## hexagonal GaN, Ca<sub>Ga</sub>-Mn<sub>Ga</sub> associate, total spin moment of 4 μB in the -1 charge state and 5 μB in the -2 charge state
HISS results
remark: the pair isn't bound at some charges
mass-weighted atomic displacement between the relaxed -1 and -2 charge states: 1.48 amu^½ Å
largest single-atom relaxation between charge states -1 and -2: 0.21 Å

## c-Si, Bi<sub>Si</sub>-Sb<sub>Si</sub> associate, total spin moment of 0 μB in the +2 charge state and 1 μB in the +1 charge state
DD-r2SCAN results
remark: the pair isn't bound at some charges
mass-weighted atomic displacement between the relaxed +2 and +1 charge states: 1.14 amu^½ Å
largest single-atom relaxation between charge states +2 and +1: 0.08 Å

## alpha-Al<sub>2</sub>O<sub>3</sub> [R-3c, no. 167], V<sub>O</sub>-V<sub>O</sub> associate, total spin moment of 1 μB in the -1 charge state and 0 μB in the -2 charge state
HISS results
mass-weighted atomic displacement between the relaxed -1 and -2 charge states: 1.94 amu^½ Å
largest single-atom relaxation between charge states -1 and -2: 0.22 Å

## quartz (SiO<sub>2</sub>) [P3<sub>2</sub>21, no. 154], B<sub>Si</sub>-Cu<sub>i</sub> associate, total magnetic moment 1 μB for q = -1 and 0 μB for q = -2, metastable configuration at q = -2
HISS results
remark: one charge is never the lowest (negative U)
mass-weighted atomic displacement between the relaxed -1 and -2 charge states: 2.72 amu^½ Å
largest single-atom relaxation between charge states -1 and -2: 0.27 Å

## 3C-SiC [F-43m], Rh on Si's site, net spin 0 μB at charge +1 and 1 μB at charge 0
DFT-r2SCAN results
mass-weighted atomic displacement between the relaxed +1 and 0 charge states: 0.67 amu^½ Å
largest single-atom relaxation between charge states +1 and 0: 0.05 Å

## monoclinic ZrO<sub>2</sub> [P2<sub>1</sub>/c, no. 14], Cu<sub>Zr</sub> center, total spin moment of 2 μB in the +1 charge state and 1 μB in the 0 charge state
HISS results
remark: the same atoms are lower as another defect
mass-weighted atomic displacement between the relaxed +1 and 0 charge states: 2.81 amu^½ Å
largest single-atom relaxation between charge states +1 and 0: 0.19 Å